DFT results

Q: What does DFT-HSE06 give for N on Te's site next to a vacancy of Te in ZnTe (space group F-43m) (remark: N_Te–v_Te can rearrange into a lower defect; v_Te can rearrange into a lower defect)?
A: The binding energy (positive if they attract) (N_Te(-1) + v_Te(+2) → N_Te–v_Te(+1)) is 0.82 eV.

Task: estimate the DFT-HSE06 result for Ca on Zr's site next to Nb on Zr's site in monoclinic ZrO2 (space group P21/c).
Answer: binding energy (positive if they attract) (Ca_Zr(-2) + Nb_Zr(+1) → Ca_Zr–Nb_Zr(-1)) 0.56 eV, binding energy (positive if they attract) (Ca_Zr(-2) + Nb_Zr(0) → Ca_Zr–Nb_Zr(-2)) 0.12 eV and binding energy (positive if they attract) (Ca_Zr(-2) + Nb_Zr(-1) → Ca_Zr–Nb_Zr(-3)) -0.29 eV

Q: What does DFT-r2SCAN give for the (001) surface of MnCo6Al5 (space group Cmmm) (ending in half a plane of Al over 3 Co)?
A: The outer atoms move out from slab middle (Al) is -0.06 Å.

Task: estimate the r²SCAN+rVV10 result for a (1 1 0)-oriented Tl2CdGeTe4 surface (space group I-42m, tetragonal) (half a plane of Tl termination above Te, from the bulk band edges).
Answer: electron affinity 3.84 eV

Task: estimate the DFT-HSE06 result for a native Se interstitial (Se_i) in SiSe2 (space group P21/c, monoclinic).
Answer: transition level above valence band (+1/0) 0.36 eV, transition level below conduction band (+1/0) 2.89 eV, transition level above valence band (0/-2) 3.01 eV and transition level below conduction band (0/-2) 0.23 eV

Q: What does r²SCAN with HSE06 band edges give for a Mg dopant on an Al site (Mg_Al) in Ag2InAlO4 (space group P-3m1, trigonal) (atomic chemical potentials pinned by the products of host decomposition) (remark: further charges may be stable)?
A: The formation energy with Fermi level in mid gap is -0.38 eV.

Task: estimate the DFT-r2SCAN result for a pair of Ba_Er and Er_Ba antisite defects in BaErCuS3 (space group Cmcm, orthorhombic) (charge: 0).
Answer: energy to exchange two nearby atoms 2.98 eV

Q: What does DFT-HSE06 give for the complex formed by P at a substitutional site and Sb at a substitutional site (P_Ge–Sb_Ge) in diamond-cubic Ge (space group Fd-3m, cubic)?
A: The transition level above valence band (+2/0) is 0.41 eV and the transition level below conduction band (+2/0) is 0.34 eV.

Q: What does DFT-r2SCAN give for a (0 0 1)-oriented La2Ni2Zn3Al surface (space group Cm, monoclinic) (half a plane of Zn termination above La)?
A: The work function is 3.42 eV.

Q: What does DFT-r2SCAN give for the (110) surface of Ni2TaGa (space group Fm-3m) (ending in Ni2TaGa over Ni2TaGa)?
A: The surface energy is 2.09 J/m2.

Q: What does DFT-r2SCAN give for a (3 1 -1)-oriented Ti2Mo2C3 surface (space group C2/m, monoclinic) (Ti2Mo2C3 termination above Ti2Mo2C3)?
A: The outer atoms move out from slab middle (C) is 0.09 Å and the outer atoms move out from slab middle (Ti) is -0.08 Å.

Task: estimate the r²SCAN+rVV10 with HSE06 band edges result for a F dopant on a Se site (F_Se) in CsAsSe2 (space group Pbca, orthorhombic) (Wyck. 8c, x/a = 0.14, y/b = 0.03, z/c = 0.42).
Answer: zero phonon line (electron capture at charge 0) 0.79 eV, relaxation energy (electron capture at charge 0) 0.32 eV, mean phonon energy (electron capture at charge 0) 20 meV, lower bound on the Huang Rhys factor (electron capture at charge 0) 15.7, classical barrier to nonradiative capture (electron capture at charge 0) 0.18 eV and emission peak if radiative (electron capture at charge 0) 0.47 eV

Q: What does DFT-HSE06 give for the complex formed by an Y dopant on an Al site and a Zr dopant on an Al site (Y_Al–Zr_Al) in wurtzite AlN (space group P63mc, hexagonal)?
A: The binding energy (positive if they attract) (Y_Al(0) + Zr_Al(+1) → Y_Al–Zr_Al(+1)) is 0.00 eV, the binding energy (positive if they attract) (Y_Al(0) + Zr_Al(0) → Y_Al–Zr_Al(0)) is 0.25 eV and the binding energy (positive if they attract) (Y_Al(0) + Zr_Al(-1) → Y_Al–Zr_Al(-1)) is 0.54 eV.

Task: estimate the DFT-HSE06 result for a (0 1 0)-oriented BaVN2 surface (space group Cmce, orthorhombic) (Ba termination above N, from the bulk band edges).
Answer: electron affinity 0.55 eV

Q: What does DFT-r2SCAN give for a self-trapped hole polaron in corundum-type In2O3?
A: The trapping energy is 0.34 eV, the level above valence band is 1.06 eV, the distortion energy is 0.72 eV and the hopping barrier is 0.10 eV.

Task: estimate the HSE06 on a learned potential's paths result for interstitial In (In_i) diffusion in InSbS3 (space group Pnma, orthorhombic) (ion charge: 3, path: the easiest).
Answer: migration barrier 0.44 eV